Calculated properties

bare amorphous Al2O3, C atom (in CH3; bonded to 3 H, and to Al of the surface) of reacted GaMe3 (split into C2H6Ga (on O) and CH3 (on Al)), coverage 0.90 per nm²; r2SCAN+rVV10 (remark: one small patch, and a learned potential made the glass; other products may be lower); smallest bond length d(C–H) 1.09 angstrom; longest C–H bond length 1.10 angstrom; adsorbate–substrate bond distance d(C–Al) 1.95 angstrom; vertical distance above the highest heavy atom of the adsorbate-free surface 1.6 angstrom